Mo(111) with adsorbed cyclo-C(CC)CHCHCHCHCH was studied in optB88-vdW//rev-vdW-DF2 (remark: the same calculation in rev-vdW-DF2 missed its lab check), where its formation energy (reference species: CH4(g), H2(g)) equals 6.87 eV. Within r2SCAN+rVV10//rev-vdW-DF2, SiH3 on O/Ru(0001) at an O precoverage of 5.9 atoms/nm² (in-plane cell area 1.02 nm²) (remark: the same calculation in rev-vdW-DF2 missed its lab check on clean surfaces) is found to have a formation energy (reference species: SiH4(g), H2(g)) of -2.30 eV and a shift in adsorption energy vs. the clean surface (positive if weaker) of 0.68 eV. interstitial F in amorphous InGaZnO4 (cooled at 3 K/ps) (at a site where it rests at charge -1 as a fluoride ion, with F bonded to Ga at 1.93 Å, Zn at 2.12 Å, Zn at 2.23 Å, Fermi level at the conduction band minimum, against ½F2) was studied in HSE06 (relaxed in HSE06) (remark: a learned potential made the glass; not checked against measurements; one site in one model), where its energy of formation for charge state -1 equals -2.85 eV. Within optB88-vdW//rev-vdW-DF2, WH2Cp adsorbed on W(110) (remark: the same calculation in rev-vdW-DF2 missed its lab check) is found to have a formation energy relative to W(s), CH4(g) and H2(g) of 3.35 eV. CH3C(O)CC(CH)O adsorbed on Ir(211) was studied in rev-vdW-DF2 (remark: this method missed its lab check), where its formation energy relative to CH4(g), H2O(g) and H2(g) equals 4.68 eV. the CH2C(CH)N adsorbate on the Si termination of hexagonal MoSi2(10-11) was studied in RPBE//rev-vdW-DF2 (remark: the same calculation in rev-vdW-DF2 missed its lab check), where its formation energy relative to CH4(g), NH3(g) and H2(g) equals 4.40 eV. TiI2 on the Si/Ti-terminated C54 TiSi2(131) surface (a < b < c setting) was studied in rev-vdW-DF2 (remark: this method missed its lab check), where its formation energy relative to Ti(s), HI(g) and H2(g) equals -5.22 eV. Within rev-vdW-DF2, RhF on Si/Rh(111) at an Si precoverage of 15.9 atoms/nm² (in-plane cell area 1.01 nm²) (remark: this method missed its lab check on clean surfaces) is found to have a formation energy relative to Rh(s), HF(g) and H2(g) of -0.52 eV and a shift in adsorption energy vs. the clean surface (positive if weaker) of -1.55 eV. self-trapped holes (a peroxide at charge +2) in amorphous In-Ga-Zn oxide (In:Ga:Zn = 1:4:1) (mean over sites at the top of the valence band, Fermi level at the conduction band minimum, against the perfect film) was studied in hybrid DFT (HSE06) (remark: a learned potential made the glass; not checked against measurements, and a related check on crystals missed), where its energy of formation for charge state +2 equals 4.10 eV. Ti(CH3)Br3 adsorbed on Al-terminated γ-TiAl(110) was studied in r2SCAN+rVV10//rev-vdW-DF2 (remark: the same calculation in rev-vdW-DF2 missed its lab check; the slab's lower magnetic state isn't used), where its formation energy (reference phases: Ti(s), HBr(g), CH4(g), H2(g)) equals -5.71 eV. Within rev-vdW-DF2, CH2CCHC adsorbed on the Ni(111) surface (remark: this method missed its lab check) is found to have a formation energy (reference species: CH4(g), H2(g)) of 4.58 eV. SiF2I adsorbed on Co/Si-terminated CoSi2(110) was studied in r2SCAN+rVV10//rev-vdW-DF2 (remark: the same calculation in rev-vdW-DF2 missed its lab check; some starts fell apart, so it may be short-lived), where its energy of formation from HF(g), SiH4(g), HI(g) and H2(g) equals -4.94 eV. self-trapped holes (a peroxide at charge +2) in amorphous In-Ga-Zn oxide (In:Ga:Zn = 2:1:1) (on atoms within a few Å of an O site at the top of the valence band, originally bonded to Ga at 1.88 Å, Zn at 1.88 Å, Zn at 1.91 Å, Fermi level at the conduction band minimum, against the perfect film) was studied in DD-PBE0 (remark: a learned potential made the glass; not checked against measurements, and a related check on crystals missed; one site in one model), where its energy of formation for charge state +2 equals 3.91 eV. Within hybrid DFT (HSE06), O_i defect in amorphous In-Ga oxide, cation ratio In:Ga = 1:1 (site hosting a peroxo group at defect charge 0, one O neighboring Ga at 2.00 Å and In at 2.16 Å, its partner three In at 2.22, 2.34 and 2.53 Å, Fermi level at the bottom of the conduction band, with respect to 1/2 O2) (remark: a learned potential made the glass; not checked against measurements, and a related check on crystals missed; one site in one model) is found to have an energy of formation for charge state 0 of 1.08 eV and an energy of formation for charge state -2 of -0.74 eV. the nitrogen-on-oxygen substitutional defect in amorphous indium-gallium-zinc oxide (In:Ga:Zn molar ratio of 10:1:1) (n-type limit (EF at the CBM), chemical potentials set by ½N2 and ½O2, original first shell of the O site: Zn at 2.03 Å, In at 2.13, 2.16 and 2.37 Å) was studied in DFT (r2SCAN) (remark: a learned potential made the glass; not checked against measurements, and a related check on crystals missed; one site in one model), where its energy of formation for charge state -1 equals 4.11 eV. Within DFT (r2SCAN), N_O in amorphous In-Ga oxide (In:Ga = 1:2) (O site originally coordinated by Ga (1.78 Å) and two In (2.05, 2.12 Å), EF at the CBM, referenced to ½N2 and ½O2) (remark: a learned potential made the glass; not checked against measurements, and a related check on crystals missed; one site in one model) is found to have an energy of formation for charge state -1 of 4.46 eV. absorbed moisture (a single H2O, molecular or as two -OH groups) in amorphous indium-gallium-zinc oxide with a metal atom ratio of 5:1:3 (at a site beside a void where it rests at charge 0 as two hydroxyls, with O bonded to In at 2.11 Å, Zn at 2.12 Å, In at 2.28 Å, and O bonded to Zn at 2.13 Å, In at 2.28 Å, Zn at 2.37 Å, Zn at 2.50 Å, Fermi level at the conduction band minimum, against water vapour) was studied in DFT (r2SCAN) (remark: a learned potential made the glass; not checked against measurements, and a related check on crystals missed; without dispersion; one site in one model), where its energy of formation for charge state 0 equals -1.73 eV. Within r2SCAN+rVV10//rev-vdW-DF2, AlClF adsorbed on Al-terminated Al3Ti(110) (remark: the same calculation in rev-vdW-DF2 missed its lab check) is found to have a formation energy (reference phases: Al(s), HCl(g), HF(g), H2(g)) of -3.86 eV. an O vacancy near the interface of amorphous Al2O3 on amorphous SiO2 (1.7 Å into the amorphous SiO2 from interface 1, at a site bonded to 2 Si, Fermi level at the VBM of amorphous Al2O3, against O2 molecules) was studied in DFT (r2SCAN) (remark: one site in one model; not checked against measurements), where its formation energy for a defect charge of +1 equals 3.60 eV and its formation energy for a defect charge of 0 equals 5.11 eV. (O2)_i in a-InZnO (In:Zn = 1:2) (cavity-adjacent position occupied in the 0 charge state by spin-triplet O2, both O atoms uncoordinated by metal, εF at the CBM, chemical potential taken from O2 gas) was studied in DFT (r2SCAN) (remark: a learned potential made the glass; not checked against measurements, and a related check on crystals missed; without dispersion; one site in one model), where its energy of formation for charge state 0 equals 0.77 eV, its energy of formation for charge state -1 equals 0.39 eV and its energy of formation for charge state -2 equals -0.12 eV.